Calculated properties

Within r²SCAN+D3, XeCl2 (Ibam) is found to have a ρ of 2.81 g/cm^3 and a decomposition energy (negative if stable) of 19 meV atom⁻¹.

Within r2SCAN, layered lithium iron dioxide is found to have a ρ of 4.35 g/cm^3 and a cohesive energy (E$_{coh}$) of 4.85 eV per atom. In experiments on LiFeO2 (cubic, Fm-3m), the density is 4.368 g/cm³ (single crystal).

Within r2SCAN, CaMgPd$_2$ (P4/mmm) is found to have a ρ of 6.22 g/cm^3, a decomposition energy (negative if stable) of 50 meV atom⁻¹, a cohesive energy (E$_{coh}$) of 3.64 eV per atom and a DOS at E$_F$ of 0.39 per eV per atom.

A15 Mo$_3$Ga was studied in r2SCAN, where its ρ equals 9.86 g/cm^3, its decomposition energy (negative if stable) equals -132 meV atom⁻¹, its cohesive energy (E$_{coh}$) equals 5.12 eV per atom and its DOS at E$_F$ equals 0.44 per eV per atom.

cubic nickel diphosphide was studied in r2SCAN, where its ρ equals 4.98 g/cm^3, its decomposition energy (negative if stable) equals 10 meV atom⁻¹, its cohesive energy (E$_{coh}$) equals 4.23 eV per atom and its DOS at E$_F$ equals 0.06 per eV per atom. When it is measured, the density is 4.86 g/cm³ (pyrite, 298 K).

Within r2SCAN, Cu3Au-type TiPt$_3$ is found to have a ρ of 17.33 g/cm^3 and a DOS at E$_F$ of 0.24 per eV per atom.

TiCrH3 (P4/nmm) was studied in r2SCAN, where its ρ equals 4.44 g/cm^3, its decomposition energy (negative if stable) equals 39 meV atom⁻¹, its cohesive energy (E$_{coh}$) equals 3.33 eV per atom and its DOS at E$_F$ equals 0.24 per eV per atom.

Within PBE, ThRuIn$_5$ (P4/mmm) is found to have a ρ of 8.82 g/cm^3, a decomposition energy (negative if stable) of 11 meV atom⁻¹, a cohesive energy (E$_{coh}$) of 3.77 eV per atom and a DOS at E$_F$ of 0.50 per eV per atom.

Tl$_6$TeS$_2$ (P31m) was studied in r²SCAN+rVV10, where its ρ equals 8.53 g/cm^3, its decomposition energy (negative if stable) equals 7 meV atom⁻¹ and its cohesive energy (E$_{coh}$) equals 2.92 eV per atom.

Re$_2$OsSi$_2$ (I4/mmm) was studied in PBEsol, where its ρ equals 15.68 g/cm^3 and its DOS at E$_F$ equals 0.32 per eV per atom.

Na$_{24}$BeTe$_7$F$_{12}$ (Amm2) was studied in r2SCAN, where its ρ equals 3.39 g/cm^3, its decomposition energy (negative if stable) equals 4 meV atom⁻¹ and its cohesive energy (E$_{coh}$) equals 3.40 eV per atom.

Within r2SCAN, Th$_2$Be$_2$I (P6$_3$/mmc) is found to have a ρ of 8.47 g/cm^3, a decomposition energy (negative if stable) of 36 meV atom⁻¹, a cohesive energy (E$_{coh}$) of 4.56 eV per atom and a DOS at E$_F$ of 0.30 per eV per atom.